{"compound": "As1 Ca1 Mg1 P1 Sr1", "space_group": "Cmc2_1, No. 36", "method": "PET-OMAD-S (machine-learned potential)", "G_H [GPa]": 31.32, "modulus of elasticity (Hill average) [GPa]": 76.02, "isotropic Poisson ratio (VRH)": 0.214, "polycrystalline longitudinal elastic wave velocity v_l [km/s]": 4.996, "shear sound speed (polycrystalline) [km/s]": 3.015, "Debye temperature from elastic wave velocities [K]": 340.0}
{"compound": "ordered Mo0.25W0.75O2", "space_group": "Pm-3m, No. 221", "method": "SevenNet-l3i5 (machine-learned potential)", "G_H [GPa]": 53.87, "modulus of elasticity (Hill average) [GPa]": 152.8, "max. Γ phonon freq. (computed cell) [1/cm]": 642.9, "isotropic Poisson ratio (VRH)": 0.418, "polycrystalline longitudinal elastic wave velocity v_l [km/s]": 6.270, "shear sound speed (polycrystalline) [km/s]": 2.349}